We ran r2SCAN molecular dynamics on a recoiling O atom in InGaZnO4 (layered, Ga/Zn-ordered structure, axes b < a < c, bonded to 1 Ga and 3 In, 182-atom cell at 0 K, kicked about 3° off [010], 43° from pointing at a bonded neighbour, on a line that passes 0.2 Å from the O atom 3.3 Å ahead, one trajectory after a recoil of 15.7 eV) (remark: may be off, as a trajectory didn't conserve energy well) and found that its minimum In–In distance reached in the cell is 3.10 Å, its closest approach between any indium atom and any oxygen atom in the cell is 1.68 Å, its closest approach between any indium atom and any zinc atom in the cell is 3.15 Å, its minimum O–O distance reached in the cell is 1.34 Å, its closest approach between any oxygen atom and any zinc atom in the cell is 1.66 Å and its minimum Zn–Zn distance reached in the cell is 2.71 Å.